Simulation summary

crystal	symmetry	functional	result	observed
ordered TlGa0.5Al0.5S2	I-4, #82	r²SCAN+rVV10	hole effective mass in the ab plane 0.63 m_e; m*_h,∥c 0.61 m_e	-
Ti6NbMo2	P-3m1, #164	r2SCAN	μ_0M_s 0.15 T; Fermi-level spin polarization 32 %	-
Ca6Ag2Zn	Fmmm, #69	r2SCAN	Ag 4d orbital occupancy per atom 9.9; barycentre of the filled part of the Ag 4d band referenced to the Fermi energy -4.95 eV; Zn 3d orbital occupancy per atom 10; barycentre of the filled part of the Zn 3d band referenced to the Fermi energy -7.15 eV	-
La2IrPt	P-3m1	r2SCAN	formation energy per atom -1.04 eV/atom	-
K2Cu3RuF12	R-3m, #166	r²SCAN+U	mean atomic volume 15.4 A^3/atom	-
C5H13ClN2O2	P21	r²SCAN+rVV10	elastic tensor component C46 0.1 GPa	-
LaRuRhSi2	I-4m2, #119	r2SCAN	N_5d(E_F) of La in states/(eV·La atom) 0.77; N_4f(E_F) of La in states/(eV·La atom) 0.073; N_4d(E_F) of Ru in states/(eV·Ru atom) 0.44; N_4d(E_F) of Rh in states/(eV·Rh atom) 0.27; N_3p(E_F) of Si in states/(eV·Si atom) 0.24	-
LiSrGaN2	C2/m, #12	r2SCAN	bulk/shear modulus ratio 1.48; longitudinal sound velocity v_L 6.07 km s⁻¹; speed of sound (transverse waves) 3.62 km s⁻¹; average sound velocity 4.01 km s⁻¹; θ_D 508 K; minimum lattice thermal conductivity 1.3 W/m·K	-
TaNiIrZn	F-43m, #216	r2SCAN	N(E_F) with SOC 0.09 per eV per atom; binding energy per atom relative to free atoms (SOC included) 5.41 eV/atom	-
MnAlF5	Cmcm, #63	r²SCAN+U	B_0 96 GPa	-
Bi2MnSe4	C2/m	r²SCAN+rVV10	mean atomic volume 26.7 A^3/atom	-
Rb3Li2VF8	P-3m1	r²SCAN+U	E above hull 53 meV per atom; mass density 3.56 g cm⁻³	-
ZnTe6O13	R-3, #148	r²SCAN shifted to the HSE06 gap	ordinary index n_o at 589 nm (E ⊥ c) 2.30; n (E ∥ c, λ = 589 nm) 2.20	-
pyrite-type ZnS2	-	r2SCAN	r²SCAN bandgap excluding SOC 1.81 eV	band gap 2.7 eV
Ba3Ga2SnO8	P-3m1, #164	r²SCAN shifted to the HSE06 gap	direct optical absorption onset E_onset at 1 μm⁻¹ 4.09 eV; computed energy difference ΔE (absorption onset minus band gap) 0.15 eV; direct optical absorption onset E_onset at 10 μm⁻¹ 5.15 eV; absorption coefficient at 589 nm from direct transitions 0.00 per μm; ideal PCE at 0.5 μm absorber thickness (direct transitions only) 0.0 %	-
LaMnAs2	I4/mmm, #139	r2SCAN	mean Bader effective charge Q_B of La 1.57 e; mean Bader effective charge Q_B of Mn 0.67 e; mean Bader effective charge Q_B of As -1.12 e	-